dielectric-dependent PBE0 predicts that the a-Si0.9Mg0.1O1.9–4H-SiC interface (remark: a learned potential made the glass) has a theoretical dielectric film band gap (Eg) of 8.869 eV. r²SCAN+rVV10 with HSE06 band edges predicts that tetragonal AgGaSe2 (110) contacted by antifluorite Ir2P (111) (remark: this method failed a lab check: a barrier's change between two metals on one substrate) has an electron injection barrier of 0.41 eV and a hole injection barrier of 0.98 eV. r²SCAN with HSE06 band edges gives a-Al2O3 covered by crystalline Ir3Mg, interfacial oxygen 7 nm⁻² (remark: a learned potential made the glass; doubtful) a hole injection barrier of 2.931 eV. r²SCAN gives Au3In in contact with SiGe (110) a specific interface energy γi of 0.39 J m⁻². r²SCAN gives TiTe in contact with Si (110) a specific interface energy γi of 0.76 J m⁻². r²SCAN with HSE06 band edges gives Cr3Ga in contact with GaN (0001) (remark: this method failed its lab check) an electron injection barrier of 0.66 eV and a hole injection barrier of 2.49 eV. r²SCAN+rVV10 predicts that Cmcm MgTi2O5(110) on I23 Bi12GeO20(100) has a minimum atom–atom distance between film and substrate of 1.90 Å. r²SCAN+rVV10 gives cubic HfPdSn (110) on top of hexagonal LiO (10-12) a work of separation per unit area of 5.10 J m⁻², a minimum atom–atom distance between film and substrate of 1.93 Å and an interface dipole Δ of 1.29 eV. r²SCAN+rVV10 predicts that cubic ScNiSb (110) on top of β-SiB3 (010) has a work of separation per unit area of 2.54 J m⁻², a minimum atom–atom distance between film and substrate of 2.13 Å and an interface dipole Δ of -0.66 eV. r²SCAN+rVV10 predicts that P6/mmm NbAu2(10-10) on P63mc InN(10-10) has a minimum atom–atom distance between film and substrate of 1.97 Å and an interface dipole Δ of -0.43 eV. r²SCAN predicts that a-Al2O3 covered by crystalline PdTa, interfacial oxygen 7 nm⁻² (remark: a learned potential made the glass; this method failed its lab check) has an eWF of 5.165 eV. r²SCAN gives H as an interstitial at the interface of CoSi2(110) on Si(110) (1.59×10¹⁴ per cm²) (remark: an idealized interface; this method failed its lab check) an electron Schottky barrier height of 0.41 eV and a p-type Schottky barrier height of 0.37 eV.